Calculated properties

crystal; symmetry; system; functional; remark; isotropic ²⁷Al HFCC [MHz]; b(²⁷Al) = (A_∥ − A_iso)/2 [MHz]
wurtzite AlN; P63mc; Mn on Al's site, charge 0, spin 2, about C3v symmetry, nucleus: Al with 4 N at 1.89 to 1.92 Å, 4.93 Å from the atom with the most spin; hybrid DFT (HSE06); the isotropic part lacks core polarization; 0.23; 0.15
α-Al2O3; No. 167; Cl at the O position neighboring Ca at the Al position (Cl_{O}–Ca_{Al}), charge +1, spin 1/2, about C1 symmetry, nucleus: Al with 6 O at 1.80 to 2.04 Å, 2.01 Å from the atom with the most spin; r2SCAN on HSE06 geometries; the isotropic part lacks core polarization; -12.1; 0.63